HfZrTiNi3PdAs4 (Pm) by r²SCAN -> occupation n_3d per Ni atom 8.9, occupied Ni 3d band centre relative to EF -2.29 eV, occupation n_4d per Pd atom 9.1, occupied Pd 4d band centre relative to EF -4.10 eV, occupation n_4s per As atom 1.6, occupied As 4s band centre relative to EF -12.24 eV
Pd8In2Ga (Immm) by r²SCAN -> heat of formation -0.47 eV/atom
C22H42 (P-1) by r2SCAN+rVV10 shifted to the HSE06 gap -> RI (long-wavelength limit) 1.63, electronic part of the relative permittivity (εel) 2.65, real refractive index (589 nm) 1.65, long-wavelength birefringence 0.102, birefringence at a wavelength of 589 nm 0.115, constringence 50
intermetallic Fe2VAl (P4/mmm) by r²SCAN -> perceptual lightness L* 81, CIELAB a* 1, CIELAB b* 0.00, chroma in the CIE L*a*b* colour space 1
intermetallic ScTaRu2 (P4/mmm) by r²SCAN -> perceptual lightness L* 79, CIELAB a* -1, CIELAB b* 1, chroma in the CIE L*a*b* colour space 1
PbCdTeO6 (P-31c) by r²SCAN -> heat of formation -1.11 eV/atom
SbBO3 (C2/c) by r2SCAN+rVV10 -> energy spacing of the two uppermost valence bands 0.00 eV
intermetallic LaAu (Cmcm) by r²SCAN -> imaginary part of the dielectric constant due to interband transitions at 3 eV 4.9, imaginary part of the dielectric constant due to interband transitions at 5 eV 6.0
ZnBe2Cl6 (C2/c) by r²SCAN -> density of states effective mass for electrons 0.80 m0, effective density of states in the conduction band at 300 K 1.8e+19 cm^-3, energy separation to the next conduction band 0.84 eV, mh 4.4 m0, density of states effective mass of holes 10 m0, effective density of states at the valence band edge at 300 K 7.9e+20 cm^-3
titanium aluminum boride (Ti2AlB6) (P6/mmm) by r²SCAN -> magnitude of the Al quadrupole coupling constant 2.46 MHz, Al NQR frequency ν_NQR (highest line) 0.738 MHz
C16H17N (P2_1) by HSE06 -> calculated band-gap energy 4.98 eV
intermetallic La2Pt3ZnAl4 (P-4m2) by r²SCAN -> average Bader charge of La 1.59 e, average Bader charge of Pt -2.96 e, average Bader charge of Zn -0.74 e, average Bader charge of Al 1.61 e
GaCrCl2F (P4/mmm) by r2SCAN+U -> avg. spin mag. moment per Cr (own + induced) 4 Bohr magnetons
intermetallic La8Ag2Zn (C2/m) by r²SCAN -> perceptual lightness L* 86, CIELAB a* -1, CIELAB b* 3, chroma in the CIE L*a*b* colour space 3
K2OsBr6 (C2/m) by r2SCAN+rVV10 -> magnetization M 0.00 μ_B/atom
scandium gold germanide (ScAuGe) (P6_3mc) by r²SCAN -> stiffness coefficient c11 196 GPa, stiffness coefficient c12 119 GPa, stiffness coefficient c13 59.7 GPa, stiffness coefficient c33 161 GPa, stiffness coefficient c44 58.8 GPa